Simulation summary

monoclinic HfO2(-111) fluorinated to 18.3 F atoms/nm², F atom (bonded to C, and to Hf of the surface) of intact adsorbed hexafluorobutadiene, θ = 0.76 nm⁻²
functional: PBEsol ΔSCF on r2SCAN+rVV10 geometries
remark: not checked against measurements; the surface is metastable, as it has a lower form
core-level F 1s binding-energy shift (relative to F bonded to C in gaseous C4F6, 1.35 Å from its heavy neighbour): -0.35 eV